r2SCAN run on As2GaIn2Sb (Pmm2), Si at the Ga position (next to 4 As), 1 out of 4 (remark: doubtful) finished: substitution energy E_sub = 1.38 eV
HSE06 run on ZrTiTe4 (P2/m), Bi substituting for Zr, 1 in 4 (remark: doubtful: it includes the strain energy of another functional's geometry) finished: substitution energy E_sub = 3.12 eV
PBEsol run on SeZn (R3m), Ag at the Zn position (site 1 of 3), 1 out of 12 finished: substitution energy E_sub = 1.86 eV
HSE06 run on Rh3W (P6_3/mmc), vanadium at the W position, 1 out of 6 finished: substitution energy E_sub = -0.62 eV